Calculated properties

DFT-r2SCAN run on Nb2V4C3P3 [No. 15] finished: reflectance (450 nm) = 47 %, reflectance (550 nm) = 51 %, reflectance (633 nm) = 52 %, reflectance (650 nm) = 53 %